Simulation summary

DFT (LDA) run on InGa3Sb4 in P-43m finished: ΔH_mix relative to InSb (F-43m) and GaSb (F-43m) = 14.11 meV/atom
LDA (VWN) run on CuAu-ordered GaInSb2 (remark: doubtful: it includes the strain energy of another functional's geometry) finished: ΔH_mix relative to InSb (F-43m) and GaSb (F-43m) = 15.10 meV/atom